## Sc₂Rh₄Zn₂B (space group I4/mmm, tetragonal)
DFT-PBEsol results
bulk modulus K: 172 GPa

## Mg₃SSeTe (space group Imm2, orthorhombic)
MACE-MPA-0 (machine-learned potential) results
bulk modulus K: 47 GPa

## GdInS2 (space group R-3m)
DFT (r2SCAN) results
bulk modulus K: 46 GPa

## RbFeCl₃ (space group Pm-3m, cubic)
MACE-MPA-0 (machine-learned potential) results
bulk modulus K: 41 GPa

## Ti₄RuAu (space group P4/mmm, tetragonal)
MACE-MPA-0 (machine-learned potential) results
bulk modulus K: 156 GPa

## Pd₃Zn₈ (space group C2/m, monoclinic)
PET-OMat-S (machine-learned potential) results
bulk modulus K: 111 GPa

## RuAlO₄ (space group P2₁/c, monoclinic)
MACE-MPA-0 (machine-learned potential) results
bulk modulus K: 176 GPa

## NbSe2 (space group Pa-3)
r²SCAN+D3(BJ) results
bulk modulus K: 108 GPa
measured: NbSe2 (P63/mmc): bulk modulus 41 GPa

## LiPtPd₂ (space group P4/mmm, tetragonal), with the lattice vectors of MgPtPd₂
DFT (r2SCAN) results
bulk modulus K: 108 GPa

## Fe₁₄CoCd (space group Cmmm, orthorhombic)
PET-OMat-S (machine-learned potential) results
bulk modulus K: 137 GPa

## LiMg₂AlSe₄ (space group I-4, tetragonal)
HSE12+SOC results
bulk modulus K: 46 GPa

## BaAu₃Ga (space group I4mm, tetragonal)
MACE-MPA-0 (machine-learned potential) results
bulk modulus K: 56 GPa

## Ta₂P₃ (space group C2/m, monoclinic)
PET-OMat-S (machine-learned potential) results
bulk modulus K: 116 GPa

## BeZn₆Se₇ (space group R3m, rhombohedral)
DFT (r2SCAN) results
bulk modulus K: 67 GPa

## MgCd₃S₂Se₂ (space group Fmm2, orthorhombic)
PET-OMAD-S (machine-learned potential) results
bulk modulus K: 54 GPa

## TiTa₂Mo₆ (space group P-31m, trigonal)
EAM (force field) results
bulk modulus K: 223 GPa